Computed values

| Compound | Symmetry | Case | Theory | Remark | Result |
|---|---|---|---|---|---|
| InGaZnO4 in a low-density amorphous state at 5.24 g/cm³ | - | O atom (bonded to 1 Ga and 3 Zn; 3.07 Å from the defect) at an O vacancy holding two H (charge +2; as one H on metal and a hydroxyl; the missing O was bonded to 2 In and 2 Zn; nearest metals Zn at 1.9 Å, Zn at 2.0 Å, In at 2.3 Å, In at 2.7 Å and Ga at 3.5 Å) | LAK on r2SCAN geometries | such values missed their lab check; a learned potential made the glass; the sign means little, as η is near 1 | quadrupole coupling C_Q of ¹⁷O -2.79 MHz |
| electron-induced dipolar dissociation of gaseous CoOCl into Cl⁻ and CoO⁺ | - | - | B2GP-PLYP-D3(BJ)//ωB97X-D3(BJ) | not checked against measurements | thermochemical threshold energy at 0 K 9.28 eV |
| Ge-O hydrolysis step in acidic wet etching of GeO2 (modeled by the GeCl3-OGeH3 cluster) with aqueous H3O⁺ | - | plus 3 explicit H2O, etchant conc. 1 M, proceeding associatively | ωB97M-V/SMD//B3LYP-D4 | this method missed its lab check | Gibbs energy of the reactant complex relative to the separated reactants (25 °C) 39.2 kJ/mol; Gibbs energy of the first transition state relative to the separated reactants (Ge-O forms, 25 °C) 60.3 kJ/mol; Gibbs energy of the first intermediate relative to the separated reactants (adduct, 25 °C) 59.1 kJ/mol; Gibbs energy of the second intermediate relative to the separated reactants (adduct, 25 °C) 65.1 kJ/mol; Gibbs energy of the third intermediate relative to the separated reactants (adduct, 25 °C) 49.9 kJ/mol; Gibbs energy of the fourth transition state relative to the separated reactants (Ge-O breaks, 25 °C) 66.8 kJ/mol |
| amorphous Al2O3 with 7.2×10¹⁴ OH/cm² | - | PCl3 adsorbed, surface cell area 1.11 nm² | optB88-vdW//r2SCAN+rVV10 | not checked against measurements; includes a surface proton's move; one patch of a glass that a learned potential made; the slab has a lower form | molecular adsorption energy (negative if bound) -0.84 eV |
| Cl-covered m-HfO2(-111) (terminal: 2.3 nm⁻², bridging: 6.9 nm⁻²) | - | reaction Cl* + BuSH → SBu* + HCl (BuSH = butanethiol), surface cell area 1.31 nm² | rev-vdW-DF2//r2SCAN+rVV10 | not checked against measurements; includes the strain of a crowded layer | reaction energy (from the separated reactants to the adsorbed products) 0.12 eV; reaction energy (from the separated reactants to the separated products) 0.46 eV; desorption energy of the gaseous product 0.34 eV |
| ceria (ceric oxide) | Fm-3m, cubic | interstitial F (F_i) | DFT-HSE06 | - | distance from the F atom to its nearest neighbour, O (charge -1) 2.46 Å |
| aqueous cleavage of the Ti-N bond of Ti(OH)3-NHTi(OH)3 (a cluster model of the oxidised surface of a nitride of Ti) by two HF | - | 3 extra explicit H2O, [preassociated etchant] = 1 M, via initial coordination of the entering group to the metal | PBE0-D3(BJ)/SMD//B3LYP-D4 | this method missed its lab check; no saddle was found, so a constrained structure stands in for it; includes the metal's uptake of water; the metal may hold too few waters; forms with a further bridge, which can be much lower, were left out | Gibbs energy of the third transition state relative to the separated reactants (Ti-N breaks, 25 °C) -48.9 kJ/mol |
| aqueous conversion of [Mg(C2H6O7P2)(H2O)4] (octahedral, singlet, ligand bound by 2 phosphoryl O, protonated at alcohol O and phosphoryl O ×2) to [Mg(C2H6O7P2)(H2O)5] (octahedral, singlet, ligand bound by 1 phosphoryl O, protonated at alcohol O and phosphoryl O ×2) | - | balanced by liquid water; ligand, in any protonation state: 1-hydroxyethane-1,1-diphosphonate | PBE0-D3(BJ)/SMD//B3LYP-D4 with no outer waters | not checked against measurements | standard Gibbs energy change at 25 °C 1.6 kJ/mol |
| isolated neutral Al–Zn atom pair | - | classical trajectories on the repulsive branch of the lowest potential curve found, at the stated c.m. energy | scalar-relativistic Hartree-Fock | not checked against measurements | momentum-transfer cross section (at 100 eV) 2.94 Å²; momentum-transfer cross section (at 300 eV) 1.76 Å²; momentum-transfer cross section (at 1000 eV) 0.864 Å²; momentum-transfer cross section (at 3000 eV) 0.398 Å² |
| monolayer MoS2, after replacing 5.7 S per nm² by 2 O each | - | removal of one surface atom as SO2(g), 1.40 nm² cell | rev-vdW-DF2//r2SCAN+rVV10 | not checked against measurements; a rebuilt layer, which a real surface needn't reach; an upper bound | removal energy (at the easiest site found, with any ligands taken from the surface) 1.29 eV |
| dried amorphous SiO2, with strained, exposed Si and 1.4 free OH per nm² | - | surface Si atom (bonded to 4 O, and to Cl of the adsorbate; 1.5 Å below the adsorbate-free surface's top heavy atom) beside intact adsorbed AlMe2Cl, coverage 0.69 per nm² | r2SCAN ΔSCF on r2SCAN+rVV10 geometries | its lab check passed, but had no case like this; one small patch, and a learned potential made the glass; the surface is metastable, as it has a lower form; at best metastable, as a reacted form is lower | core-level Si 2p3/2 binding energy (from the vacuum level of the adsorbate-free surface, calibrated to one measured line) 109.85 eV; core-level Si 2p3/2 binding-energy shift (relative to the substrate's own line) 1.04 eV; initial-state part of the Si 2p3/2 shift (relative to the substrate's own line) 1.39 eV; final-state (screening) part of the Si 2p3/2 shift (relative to the substrate's own line) -0.35 eV |
| the gas-phase dissociative ionization e⁻ + ZrCl4(OH2) → ZrCl4 + H2O⁺ + 2 e⁻ | - | - | B2GP-PLYP-D3(BJ)//ωB97X-D3(BJ) | not checked against measurements | thermochemical threshold energy at 0 K 13.10 eV |